formula	symmetry	system	method	remark	result
clean Si(111)-2×2 with adatoms	-	gain peak (mostly the symmetric Si-H stretch of SiH3 bonded to Si) in the infrared difference spectrum (after less before, reacting groups only, field normal to the surface, 20 cm-1 line width) of the step Si2H6(g) → SiH3* + SiH3* (at an adatom and the nearest rest atom (bare Si and bare Si)), 1.5 nm² cell	r2SCAN+rVV10	not checked against measurements; this method's intensities are noisy on Si and Ge, and weak ones by twofold or more; the product may have lower forms	per-cell gain in infrared absorption intensity, given as that of one equally tall line 47 km/mol
ZrO2:Sn (polar orthorhombic, Pca2_1) with Sn on 6.25% of cation sites and 3.12% of O sites vacant, the vacancies uncompensated	-	fully relaxed, one Zr30Sn2O62 special quasirandom structure (SQS), single-domain, x_1 along the long axis and x_3 along P, with P referenced to fluorite	GGA-PBEsol	not checked against measurements	stiffness tensor element c11 323 GPa; stiffness tensor element c22 327 GPa; stiffness tensor element c33 329 GPa; stiffness tensor element c23 111 GPa; stiffness tensor element c13 95 GPa; stiffness tensor element c12 119 GPa
low-density a-InGaZnO4 (ρ = 5.24 g/cm³)	-	O atom (neighbours Ga at 1.85 Å (which has 4 O), Zn at 1.94 Å (4 O), In at 2.15 Å (4 O); 2.47 Å from the defect) at an O vacancy (charge +2; the missing O was bonded to 1 In, 1 Ga and 1 Zn; nearest metals In at 2.3 Å, Zn at 2.4 Å, Ga at 2.8 Å, In at 3.1 Å and Ga at 3.4 Å), spectral broadening 1 eV, measured ZnO peak used as the energy calibration standard	LAK with a full core hole on r2SCAN geometries	not checked against measurements; a learned potential made the glass	O K-edge absorption cross section at the 1st of 4 peaks 0.89 Mb; σ_peak (O K-edge, 2nd of 4 peaks) 0.76 Mb; σ_peak (O K-edge XAS, peak 3 of 4) 0.81 Mb; cross section at the 4th of 4 maxima in the O K-edge XANES 0.43 Mb
amorphous In-Ga-Zn-O (In:Ga:Zn = 1:3:2)	-	O atom (bonded to 2 Ga and 1 Zn at 1.85 to 1.92 Å) (the highest in coupling of 3 such), non-defective cell, melt-quench realization 7	r2SCAN with semicore states	such values missed their lab check; a learned potential made the glass	¹⁷O quadrupolar coupling constant C_Q 5.76 MHz
the gas-phase dissociation TiCl2(NH3) → TiCl2 + NH3	-	-	B2GP-PLYP-D3(BJ)//ωB97X-D3(BJ)	not checked against measurements	BDE at 0 K 1.24 eV
bare NiAl(110)	-	surface Ni atom (bonded to 6 Al and 4 Ni, and to Si of the adsorbate; 0.1 Å below the adsorbate-free surface's top heavy atom) beside reacted SiBr4 (split into Br3Si (on Al and Ni) and Br (on Al and Ni)), coverage 1.08 per nm²	RPBE ΔSCF on r2SCAN+rVV10 geometries	its lab check passed, but had no case like this; other products may be lower	Ni 2p3/2 XPS peak position on a Fermi-referenced binding-energy scale calibrated with one measured line 853.45 eV; EB(Ni 2p3/2) − EB(substrate Ni 2p3/2) 0.58 eV
amorphous In-Ga-Zn oxide (In:Ga:Zn = 1:2:1)	-	Ga atom (with a share of the trapped electrons; neighbours O at 1.84, 1.84 and 1.89 Å; nearest metal In at 2.59 Å; 1.61 Å from the defect) at an O vacancy (charge 0; the missing O was bonded to 1 In, 1 Ga and 1 Zn; nearest metals Ga at 1.6 Å, Zn at 1.8 Å, In at 2.0 Å, Zn at 3.4 Å and Ga at 3.5 Å)	r2SCAN ΔSCF	not checked against measurements; a learned potential made the glass	Ga 2p XPS binding energy shift vs. the mean over Ga atoms in the defect-free film -0.60 eV
GeS2 glass	-	one He atom, most favorable site in one cell, center to nearest glass atom 3.34 Å before insertion, shortest contact after insertion 3.36 Å for He–Ge	PBE0-D3(BJ) on r2SCAN+rVV10 geometries	not checked against measurements; a learned potential made the glass	incorporation energy relative to the isolated gas species (negative if bound) -0.03 eV
an adlayer of atomic O on Mo/Si-terminated tetragonal MoSi2(110)	-	1.25 nm² cell	rev-vdW-DF2	lies above a mixture of thinner and denser layers in rev-vdW-DF2	work function at an adsorbate density of 8.0 nm⁻² 5.34 eV; mean net charge per adsorbate from Bader analysis, coverage 8.0 per nm² -1.53 e
gas-phase reaction Al(CH3)2Cl → Al(CH3)2 + Cl	-	-	a collision-limit estimate on r2SCAN-D4//PBE0-D3(BJ) with Lindemann falloff	not checked against measurements	log10 of an upper bound on the rate constant in s⁻¹ at 300 °C, in 100 Pa of N2 -29.8
InP	F-43m	As on P's site at the coherent twin boundary on (111), a rotation twin, charge 0, relative to its site in the bulk	PBEsol on rescaled r2SCAN geometries (VASP)	not checked against measurements	E_site at d = 1.3 Å from the fault center (cation-face side, hexagonal layer) 0.000 eV; relative defect energy ΔE at a cubic (k) site 2.1 Å from the fault mid-plane towards the anion-polar face 0.001 eV
monoclinic ZrO2	P2_1/c, monoclinic	tin substitutional on zirconium, charge +1, spin 1/2, about C1 symmetry, nucleus: O with 2 Zr at 2.07 to 2.10 Å and 1 Sn at 2.11 Å, 2.71 Å from the atom with the most spin	HSE	-	p-projected spin magnetization within the atom's PAW sphere 0.034 electrons
single-atom Cl adsorbate on free-standing puckered GeS monolayer	-	-	HSE	one charge is never the lowest in HSE06 (negative U); such values missed their lab check	E(+1/0) - E_VBM 1.15 eV; E_CBM - E(+1/0) 1.31 eV; (+1/0) charge transition level relative to the vacuum level -4.44 eV; E(0/-1) - E_VBM 1.00 eV; E_CBM - E(0/-1) 1.45 eV; (0/-1) charge transition level relative to the vacuum level -4.59 eV
clean AlN (10-10)	-	neutral Zn atom on Al's site, lateral cell area of 1.23 nm²	r2SCAN+rVV10	this method missed its lab check; a carrier lies partly on the slab's underside	surface segregation energy referenced to layer 6, negative if favored -1.60 eV; 6th-to-2nd-layer segregation energy, negative when segregation is favoured -0.05 eV; energy change on moving the atom from the sixth layer to the third layer -0.38 eV; ΔE_seg (L6 → L4), <0 favourable -0.20 eV
Si diffusion into the Al/Sc-terminated Al3Sc(111) surface	-	1.1 × 10¹⁴ Si atoms/cm², from the preferred adsorption site to the preferred site up to 2.15 Å below the surface	rev-vdW-DF2	not checked against measurements; the saddle leads to a state with a displaced host atom	overall classical barrier height (ZPE excluded) 0.95 eV; zero-point vibrational energy (ZPVE) correction to the barrier height -0.01 eV; frequency factor at 300 °C 5e+12 s⁻¹
layer of (100)-oriented o-Hf0.5Zr0.5O2 with an amorphous SiO2 underlayer	-	Hf atom (bonded to 5 O at 1.94 to 2.32 Å and 1 Zr at 3.38 Å; 1.8 Å from the defect's centre; 1.5 Å into the orthorhombic Hf0.5Zr0.5O2 from the interface) at an O vacancy (charge -2; 1.8 Å into the orthorhombic Hf0.5Zr0.5O2 from the interface) in a stack	r2SCAN ΔSCF on HSE06 geometries	atoms' shifts narrowly missed their lab check; one small model of the interface; the alloy is an ordered stand-in; the frozen core made Hf's shifts 21% too large in test molecules	core-level Hf 4f binding-energy shift (relative to the mean line inside the orthorhombic Hf0.5Zr0.5O2 without the defect) -1.95 eV